DFT results

At the RPBE level, Ti at the Σ19 (331)[1-10] symmetric tilt grain boundary in fcc Al (1.15 solute atoms per nm²) (remark: the same calculation in r2SCAN missed its lab check) shows a solute segregation energy from its most stable site in bulk Al to the most favourable segregation site (negative for exothermic segregation) of -0.05 eV.